Computed values

HSE06 hybrid DFT gives Na on Mg's site next to Ti on Mg's site in MgO (Fm-3m) (in its lowest form at each charge) (remark: the supercell may bias an open shell's anisotropy; not checked against measurements) a change in formation energy at a hydrostatic volume change of -1.5% (charge -1, Fermi level at the valence band top) of 143 meV, a change in formation energy at a hydrostatic volume change of +1.5% (charge -1, Fermi level at the valence band top) of -140 meV, a change in formation energy at -2% biaxial strain in the (001) plane in the most favourable orientation (charge -1, Fermi level at the valence band top) of 180 meV, a change in formation energy at +2% biaxial strain in the (001) plane in the most favourable orientation (charge -1, Fermi level at the valence band top) of -288 meV, a change in formation energy at -1% strain under uniaxial stress along [110] in the most favourable orientation (charge -1, Fermi level at the valence band top) of 15 meV and a change in formation energy at +1% strain under uniaxial stress along [110] in the most favourable orientation (charge -1, Fermi level at the valence band top) of -113 meV.
HSE06 ΔSCF on r2SCAN+rVV10 geometries predicts that a C atom (in C4F5; bonded to 2 C and F) of reacted hexafluorobutadiene (split into C4F5 (on Hf and O) and F (on Hf)) on HfO₂(001) (monoclinic, fluorinated, bridging F: 7.6 nm⁻²) (adsorbed at an areal density of 0.95/nm²) (remark: its lab check passed, but had no case like this; one of several forms of this termination; the surface is metastable, as it has a lower form; other products may be lower) has a core-level C 1s binding energy (from the vacuum level of the adsorbate-free surface, calibrated to one measured line) of 293.51 eV.
r2SCAN meta-GGA predicts that an O atom (bonded to 2 Ga and 1 Zn; 2.76 Å from the defect) (the higher in coupling of 2 such) at an O vacancy with one H 3.6 Å away (charge -1; as H on metal; the missing O was bonded to 2 Ga and 1 Zn; the metals nearest to the vacant site are Ga at 1.5 Å, Ga at 1.6 Å, Zn at 2.1 Å, Ga at 3.2 Å and Ga at 3.2 Å) in a-Ga-Zn-O (cation ratio Ga:Zn = 2:1) (remark: such values missed their lab check; a learned potential made the glass; metals trap two of the electrons; includes a lasting rearrangement of the glass) has a quadrupole coupling C_Q of ¹⁷O of 5.85 MHz and a field-gradient asymmetry η of 0.57.
r2SCAN on HSE06 geometries predicts that a Cl dopant on an O site adjacent to a Ga dopant on a Zr site in monoclinic zirconium oxide (charge -1, spin 1/2, on the O site with 3 Zr at a mean 2.09 Å, about C1 symmetry, nucleus: O with 4 Zr at 2.12 to 2.30 Å, 2.12 Å from the atom with the most spin) (remark: this charge is never the stable one) has a net spin on the atom (in its Voronoi cell) of 0.068 electrons.
r2SCAN meta-GGA predicts that diffusion of the Si self-interstitial along the coincidence interface of Si-terminated NiSi2(111) with N-terminated TiN(111) (7:12 supercell match, relative rotation 10.9°, with the strain (-2.8% and -2.8%) applied to TiN) (remark: this method missed its lab check; an idealized interface) has a migration barrier (along [-101]) of 1.51 eV and a migration barrier (along [1-21]) of 1.51 eV.
HSE06 on r2SCAN geometries gives Alᵢ migration in Ta₄N₃ (I4/mmm, tetragonal) (NaCl-derived structure with ordered structural vacancies) (remark: not checked against measurements; a hybrid on so coarse a k-mesh is unreliable in a metal) a migration barrier (within the (001) plane) of 2.93 eV.
DD-r2SCAN predicts that C on N's site next to a vacancy of N in beta-Si3N4 (P63/m) (on the N site with 3 Si neighbours at a mean 1.73 Å and the N site with 3 Si neighbours at a mean 1.74 Å, net spin 1 μB at charge +1 and 0 μB at charge 0, in a metastable form at charge +1) (remark: one charge is never the lowest (negative U); such values missed their lab check) has a relaxation energy (charge +1, from the geometry of charge 0) of 1.04 eV and a relaxation energy (charge 0, from the geometry of charge +1) of 1.11 eV.
HSE06 hybrid DFT predicts that a K dopant on a Ga site in wurtzite gallium(III) nitride (P6₃mc, hexagonal) (charge 0, spin 1, about Cs symmetry, nucleus: Ga with 4 N at 1.92 to 1.94 Å, 1.94 Å from the atom with the most spin, mean of 2 alike) (remark: the isotropic part lacks core polarization) has a principal ⁶⁹Ga hyperfine value (smallest in size) of -44.7 MHz, a principal ⁶⁹Ga hyperfine value (middle in size) of -45.7 MHz and a principal ⁶⁹Ga hyperfine value (largest in size) of -47.3 MHz.
HSE06 hybrid DFT gives a Ge dopant on a Si site adjacent to interstitial Cu in α-quartz silicon dioxide (energetically preferred configuration in each charge state) (remark: not checked against measurements) a change in formation energy at a hydrostatic volume change of -1.5% (charge +1, Fermi level at the valence band top) of 36 meV, a change in formation energy at a hydrostatic volume change of +1.5% (charge +1, Fermi level at the valence band top) of -29 meV, a change in formation energy at -2% biaxial strain in the (001) plane (charge +1, Fermi level at the valence band top) of 114 meV, a change in formation energy at +2% biaxial strain in the (001) plane (charge +1, Fermi level at the valence band top) of -78 meV, a change in formation energy at -1% strain under uniaxial stress along [100] in the most favourable orientation (charge +1, Fermi level at the valence band top) of 18 meV and a change in formation energy at +1% strain under uniaxial stress along [100] in the most favourable orientation (charge +1, Fermi level at the valence band top) of -26 meV.
rev-vdW-DF2 gives PF₃-precovered Mo(110) (3.6 PF₃ per nm²) with adsorbed HCO (periodic surface cell of 1.12 square nanometres) a shortest bond from adsorbate C to surface Mo of 2.13 Å, a shortest bond from adsorbate O to surface Mo of 2.08 Å, a C-H bond length within the adsorbate of 1.10 Å and a C-O bond length within the adsorbate of 1.43 Å.
binary-encounter-Bethe (BEB) theory on G0W0 levels//ωB97X-D3(BJ) gives gaseous WCp(NO) (name: (cyclopentadienyl)(nitrosyl)tungsten) (remark: not checked against measurements; a ground state's spin is unsure; spin-contaminated) an electron-impact ionization rate coefficient (Maxwellian electrons, kT = 2 eV) of 1.9e-15 m³/s, an electron-impact ionization rate coefficient (Maxwellian electrons, kT = 3 eV) of 9.7e-15 m³/s, an electron-impact ionization rate coefficient (Maxwellian electrons, kT = 5 eV) of 4.4e-14 m³/s and an electron-impact ionization rate coefficient (Maxwellian electrons, kT = 10 eV) of 1.8e-13 m³/s.
rev-vdW-DF2 gives the band of the Hf-O stretch of O bonded to Hf and three La (mixed with the La-O stretch of O bonded to Hf and three La; Hf-O stretch of O bonded to Hf and two La; one mode per cell) at the reacting site after the step HfCl4 → HfCl3* + Cl* on hexagonal-phase La₂O₃(0001), bare (slab model with a cell area of 1.2 nm²) (remark: such values missed their lab check in r2SCAN+rVV10; other bonds also changed, which the equation doesn't show; the product may have lower forms) a harmonic wavenumber of 556 cm-1.
r2SCAN+rVV10 on rescaled r2SCAN geometries gives O at a vacancy trap on the Hf sublattice of HfB₂ (hafnium diboride) (P6/mmm, hexagonal) (O coordinated by 1 B) (remark: not checked against measurements) a binding energy of interstitial O to the vacancy (positive if they attract, without zero-point energy) of 1.78 eV and a binding energy of interstitial O to the vacancy (positive if they attract, with zero-point energy from r2SCAN) of 1.82 eV.
TASK gives O vacancy close to the Ge(001)/SiO₂ interface (2-coordinated site (all Si) in amorphous SiO₂, 5.3 Å away from interface 2) (remark: one site in one model; one charge is only metastable; the same calculation in HSE06 missed its lab check) a transition level above valence band of Ge (+2/+1) of -0.95 eV, a transition level above valence band of Ge (+2/0) of -1.98 eV and a transition level above valence band of Ge (+1/0) of -3.00 eV.
RPBE//r2SCAN+rVV10 gives the ligand transfer F* + HCOOH → HCOO* + HF, which hands HCOO to a top Sc atom (originally bonded to 5 F) on ScF₃(100) at its fivefold site (in-plane supercell area: 1.62 nm2) (remark: not checked against measurements) an adsorption energy before reaction (negative if bound) of -0.99 eV, a reaction energy (from the separated reactants to the adsorbed products, before desorption) of -0.40 eV and a reaction energy (from the separated reactants to the separated products, in the surface's lowest form found) of -0.22 eV.
HSE06//r2SCAN+rVV10 gives the removal of one surface atom as AlBr3(g) on initially bare amorphous Al2O3, after replacing 2.7 O per nm² by 2 Br each (1.11 nm² cell) (remark: not checked against measurements; a rebuilt layer, which a real surface needn't reach; an upper bound; one patch of a glass that a learned potential made) a removal energy (at the easiest site found, with any ligands taken from the surface) of 3.50 eV.